FeCu2SiS4 (I-42m) by SevenNet-l3i5 (machine-learned potential) (remark: not the ground state) → V/N 18 Å³/atom
SnGe2N4 (Imma), biaxially strained by +1.5% in the (010) plane by r2SCAN → E(ε) − E(0) 7.782 meV/atom, direction-averaged in-plane stress σip (positive for tension) 7.392 GPa
InBa3O (Pm-3m) by PBEsol → Voigt-Reuss-Hill Poisson ratio ν_VRH 0.293, polycrystalline longitudinal sound velocity 3.248 km/s, polycrystalline transverse sound velocity 1.758 km/s, ΘD (elastic) 184.4 K
RbK2P (Fm-3m) by r2SCAN → lattice parameter a 7.987 angstrom, theoretical density 2.538 g cm⁻³, mean nearest-neighbour distance 3.458 angstrom
RuZnGa2 (P4/mmm) by AM05 → V/N 14 Å³/atom
TiTaWC3 (P-6) by HSE06 → bulk modulus 306 GPa
Al3PSb2 (P3m1) by r2SCAN → lattice parameter a 4.203 angstrom, unit-cell parameter c 20.66 angstrom, theoretical density 3.735 g cm⁻³, mean nearest-neighbour distance 2.519 angstrom, min. Sb–1NN distance 2.617 angstrom, longest Sb–X distance (X = first-shell neighbor) 2.668 angstrom
InAl2P2As (I-4m2), -3.6% uniaxial strain along [110] by HSE06 → theoretical direct band gap 2.433 eV
ordered Zr0.5Ti0.5PtCuIn (P-4m2) by PBEsol → E_form -0.5 eV per atom
MgRbCsSe2 (I-4m2) by PBEsol → V/N 36 Å³/atom
TaNiCo4 (F-43m) by r2SCAN → magnetization M 1.0 Bohr magnetons per atom
Cs2BaCl2Br2 (I4/mmm) by r2SCAN → V/N 46 Å³/atom
PtNiY2C (P4/mmm) by MACE-MPA-0 (machine-learned potential) → bulk modulus 116 GPa
CdRb2O2 (Ibam), keeping the Rb2ZnO2 lattice by HSE06 → theoretical bandgap 3.1 eV
Ag2SrSe2 (P-3m1) by PBEsol → ΘD (elastic) 190.1 K
TaCoIr2 (I-4m2) by PBEsol (remark: without LO-TO splitting) → highest Γ-point phonon frequency 198 cm-1